Computed values

formula & symmetry & case & method & average DOS within approximately ±0.4 eV of the Fermi level [states/eV per atom] \\
\hline
Pd₆Ga₈Al & R3̄ & neutral missing Ga atom (6-fold site), 30-atom supercell & DFT (r2SCAN) & 0.256 \\